Simulation summary

| Formula | Space group | Theory | Remark | Result | measured |
|---|---|---|---|---|---|
| CsAgO | Cmcm | PBEsol | doubtful | theoretical density 4.875 g/cc; unit-cell edge length b 11.11 Å | CsAgO (KAgO type, I-4): density 5.1 g/cm³ (directly measured density) |
| tetragonal BaCaZr2O6 | P4/mmm | LDA | - | theoretical density 5.516 g/cc; ⟨d_NN⟩ 2.201 Å; a 4.095 Å; lattice parameter c 8.184 Å; mean distance between the zirconium site and the 6 closest atoms 2.047 Å | - |
| BaPbHf2O6 | P4/mmm | PBEsol | - | theoretical density 9.286 g/cc; ⟨d_NN⟩ 2.240 Å; a 4.148 Å; lattice parameter c 8.290 Å; mean distance between the barium site and the 12 closest atoms 2.937 Å | - |
| VSi2C2Sn | P3m1 | PBEsol | - | theoretical density 4.720 g/cc; ⟨d_NN⟩ 2.063 Å; a 3.234 Å; lattice parameter c 19.40 Å; mean distance between the vanadium site and the 4 closest atoms 2.504 Å | - |